* Ni₂CuZn(112) (P4/mmm, #123), sites: 1: RPA, on RPBE's structures RPA adsorption energy of C 1.54 eV, RPA adsorption energy of O -0.14 eV, ΔΔE_ads(C − O) at the RPA level 1.68 eV